At the PET-OMAD-S (machine-learned potential) level, Cu2TaNbS6 (Pmc21) (remark: without LO-TO splitting) shows a highest phonon wavenumber at q = 0 (without LO–TO splitting) of 412 cm⁻¹.
At the LAK level, CuInTe₂ (C2/m, No. 12) (+1% biaxial strain in the (100) plane) shows a density of states within about 0.2 eV of the Fermi energy of 0.604 states/eV per atom and an average Fermi velocity of 5.453 10⁵ m/s.
At the DFT-PBE level, InAlS₃ (P6₃/mmc, No. 194) shows a CBM effective mass of 0.16 m_e.
According to DFT-PBE, HfZr₂MoSi₄ (Pmmm, No. 47) has a density of states within about 0.2 eV of the Fermi energy of 0.575 states/eV per atom.
At the PET-MAD-S 1.6 (machine-learned potential) level, HfZrTi2Ir4Si4 (Pm) (+4.5% shear strain between [100] and [010]) shows an E_strained − E_unstrained of 9.055 meV per atom and a shear stress τ of 4.321 GPa.
At the HSE06@PBE level, Pb₂GaSbO₆ (P4/mmm, No. 123) (+2.25% uniaxial strain along [110], other dimensions held) shows a calculated energy band gap of 1.7 eV.
According to DFT-r2SCAN, brookite (TiO₂) (+2.4% biaxial strain in the (001) plane) has a calculated energy band gap of 2.8 eV. As measured, unstrained TiO2 (brookite, Pbca) has a band gap of 3.2 eV.
According to r2SCAN+D4, GaAlAs₂ (P3m1, No. 156) has an average volume per atom of 23 A^3/atom.
At the optB88-vdW level, AsAlN₂ (P3m1, No. 156) (remark: without LO-TO splitting) shows a highest phonon wavenumber at q = 0 (without LO–TO splitting) of 809 cm⁻¹.
According to DFT-PBE, InGaN₂ (Cm, No. 8) (+0.8% uniaxial strain along [100]) has a CBM effective mass of 0.05 m_e.
At the DFT-PBE level, In₅GaAs₆ (Pm, No. 6) (+0.75% biaxial strain in the (010) plane) shows a length of lattice vector a of 7.542 Å, a unit cell dimension b of 4.294 Å, a c-axis length of 10.66 Å, a D_calc of 5.257 g/cm³, a mean distance to the closest neighbouring atom of 2.623 Å and a shortest center-to-vertex distance in the Ga coordination polyhedron of 2.526 Å.
According to SevenNet-0 (machine-learned potential), VNbO₄ (Cmmm, No. 65) has an average volume per atom of 12 A^3/atom.